Calculated properties

Calculations on ordered AlAs₀.₈Sb₀.₂ (#119) with DFT (PBEsol) yield a cell volume per atom of 24 Å^3/atom.
With r2SCAN+rVV10, we obtain for Ga₆P₃SbAs₂ (#8) an electron band mass of 0.13 m_0.